DFT results

We ran r²SCAN on Sc4PtCu2Al [R-3m] and found that its heat of formation is -0.62 eV/atom.
When Th(SO4)(TeO3) [P21/c] is calculated with r²SCAN, the heat of formation is -2.23 eV/atom.
We ran r²SCAN on Ba8NiAu3 [C222] and found that its heat of formation is -0.40 eV/atom.
We ran r²SCAN on K3Cr4O12(PO4) [Cc] and found that its heat of formation is -2.00 eV/atom.
When Pb2SeI2 [R-3m] is calculated with r2SCAN+rVV10, the heat of formation is -0.70 eV/atom.
When Cs3Zr2Cl9 [P63/mmc] is calculated with r2SCAN+rVV10, the heat of formation is -2.31 eV/atom.
When AgTlPo [Pnma] is calculated with r2SCAN+rVV10, the heat of formation is -0.13 eV/atom.
We ran r²SCAN on MgRuIr2 [P4/mmm] and found that its heat of formation is -0.17 eV/atom.
When CsCo2RhCl8 [R-3] is calculated with r2SCAN+U+rVV10, the heat of formation is -1.16 eV/atom.
We ran r²SCAN on Y3PtSi3 [Imm2] and found that its heat of formation is -1.01 eV/atom.
When Ca5Ga4Al [P4/mmm] is calculated with r²SCAN, the heat of formation is -0.42 eV/atom.
When CsTlPo2 [I4/mcm] is calculated with r2SCAN+rVV10, the heat of formation is -0.56 eV/atom.